DFT results

| formula | system | method | remark | standard deviation over atoms of the initial-state Al 2p shift [eV] |
|---|---|---|---|---|
| a-Al<sub>2</sub>O<sub>3</sub> on a-InGaZn<sub>4</sub>O<sub>7</sub> | mean line of the regular Al atoms inside the amorphous Al2O3 in a stack | PBEsol on HSE06 geometries | one small model of the interface; the frozen core made Al's shifts 12% off in test molecules | 0.28 |